DFT results

MgNa2Te2 (#36) by r²SCAN -> minimum principal piezoelectric strain coefficient for a field along the polar axis -6.6 pC/N, max. thickness-shear k² 3.7 %, maximum effective transverse piezoelectric coefficient e31,f 0.22 C m⁻², maximum piezoelectric energy-harvesting FOM (e31,f)²/(ε_0ε_r) 0.6 GPa
NaBa4Al2B8O18Cl3 (P42nm) by r²SCAN -> minimum principal piezoelectric strain coefficient for a field along the polar axis -0.5 pC/N, max. thickness-shear k² 0.5 %, maximum effective transverse piezoelectric coefficient e31,f 0.16 C m⁻², maximum piezoelectric energy-harvesting FOM (e31,f)²/(ε_0ε_r) 0.4 GPa
Ti2Sc6O13 (#38) by LDA -> minimum principal piezoelectric strain coefficient for a field along the polar axis 0.0 pC/N, max. thickness-shear k² 0.8 %, maximum effective transverse piezoelectric coefficient e31,f 0.34 C m⁻², maximum piezoelectric energy-harvesting FOM (e31,f)²/(ε_0ε_r) 0.9 GPa
Al16ScN17 (#36) by r²SCAN -> minimum principal piezoelectric strain coefficient for a field along the polar axis -2.8 pC/N, max. thickness-shear k² 8.3 %, maximum effective transverse piezoelectric coefficient e31,f 1.23 C m⁻², maximum piezoelectric energy-harvesting FOM (e31,f)²/(ε_0ε_r) 15.6 GPa, thin-film sensor figure of merit (FOM) under substrate clamping 12.7 GV/m
GaBiO3 (#161) by GGA-PBEsol -> minimum principal piezoelectric strain coefficient for a field along the polar axis 3.9 pC/N, max. thickness-shear k² 46.2 %, maximum effective transverse piezoelectric coefficient e31,f 4.92 C m⁻², maximum piezoelectric energy-harvesting FOM (e31,f)²/(ε_0ε_r) 40.3 GPa
Zn5Ba2O7 (#36) by r²SCAN -> minimum principal piezoelectric strain coefficient for a field along the polar axis -26.2 pC/N, max. thickness-shear k² 47.6 %, maximum effective transverse piezoelectric coefficient e31,f 3.67 C m⁻², maximum piezoelectric energy-harvesting FOM (e31,f)²/(ε_0ε_r) 63.8 GPa